{"formula": "Ag₃VO₄", "sg": "#121", "xc": "r2SCAN meta-GGA", "harmonic mean of the directional hole effective masses [m0]": 1.518}
{"formula": "ordered Cs₀.₅Na₀.₅Cl", "sg": "#63", "xc": "revPBE+D3(BJ)", "harmonic mean of the directional hole effective masses [m0]": 1.786}
{"formula": "AgGaSSe", "sg": "#7", "case": "ordering with P1 symmetry, 50% of pairs unlike", "xc": "r2SCAN meta-GGA", "harmonic mean of the directional hole effective masses [m0]": 0.324}
{"formula": "Zn₂HfSiO₆", "sg": "#146", "xc": "GGA-PBEsol", "harmonic mean of the directional hole effective masses [m0]": 1.262}
{"formula": "ordered KCaAs₀.₅Sb₀.₅", "sg": "#99", "xc": "GGA-PBE", "remark": "doubtful", "harmonic mean of the directional hole effective masses [m0]": 3.195}
{"formula": "fluorite-type SrF₂", "xc": "GGA-PBE", "remark": "doubtful", "harmonic mean of the directional hole effective masses [m0]": 2.267}
{"formula": "HfZr3O8", "sg": "C2/m", "case": "at 8 GPa", "xc": "GGA-PBEsol", "remark": "doubtful", "harmonic mean of the directional hole effective masses [m0]": 0.695}
{"formula": "ordered Rb₀.₅K₀.₅Br₀.₅I₀.₅", "sg": "#123", "case": "+2.4% biaxial strain parallel to (001)", "xc": "GGA-PBE", "harmonic mean of the directional hole effective masses [m0]": 1.376, "elastic strain energy [meV per atom]": 4.070, "average of the two in-plane principal stresses (tension taken as positive) [GPa]": 0.579}
{"formula": "TiSnPt₂S₈", "sg": "#12", "xc": "GGA-PBEsol", "remark": "doubtful", "harmonic mean of the directional hole effective masses [m0]": 0.850}
{"formula": "ordered Sn₀.₅Ge₀.₅Sb₂Se₄", "case": "freestanding sheet", "xc": "GGA-PBEsol", "remark": "doubtful: the gap is so narrow that the bands may be inverted", "harmonic mean of the directional hole effective masses [m0]": 0.872}
{"formula": "ordered AlP₀.₂₅Sb₀.₇₅", "sg": "#25", "case": "+1% biaxial strain parallel to (001)", "xc": "GGA-PBEsol", "remark": "doubtful", "harmonic mean of the directional hole effective masses [m0]": 0.351}
{"formula": "BaCd₂PAs", "sg": "#99", "xc": "GGA-PBEsol", "remark": "doubtful: the gap is so narrow that the bands may be inverted", "harmonic mean of the directional hole effective masses [m0]": 0.263}